Simulation summary

Q: What does r²SCAN + SOC give for Ni₃V₂S₈ [Pbam]?
A: The band gap E_g including spin-orbit coupling (r2SCAN) is 0.32 eV.

Task: estimate the r2SCAN result for MgGa₂Al₂ [I4/mmm].
Answer: mean Bader atomic volume of magnesium 8.4 Å3, mean Bader atomic volume of gallium 30.9 Å3 and mean Bader atomic volume of aluminum 11.3 Å3

Task: estimate the r2SCAN result for SrLaFeSnO₆ [Pc].
Answer: ⟨μ_spin(Fe)⟩ including induced moments 4.94 μB

Q: What does r2SCAN give for Ca2LaPd4Ga2 [C2/m]?
A: The interband contribution to ε_2 at 3 eV is 8.0 and the interband contribution to ε_2 at 5 eV is 5.3.